Simulation summary

| formula | system | method | remark | C_Q (e²qQ/h) of ⁶⁷Zn [MHz] | EFG tensor asymmetry |
|---|---|---|---|---|---|
| a-InGaZnO4 obtained at a quenching rate of 3 K ps⁻¹ | Zn atom (bonded to 4 O; 2.71 Å from the defect) at an O vacancy (charge +2; the missing O was bonded to 1 Ga and 2 Zn; nearest metals Ga at 2.0 Å, Zn at 2.1 Å, Zn at 2.7 Å, Ga at 3.1 Å and Ga at 3.1 Å) | r2SCAN | such values missed their lab check; a learned potential made the glass; the structure isn't a minimum in HSE06; includes a lasting rearrangement of the glass | 32.9 | 0.76 |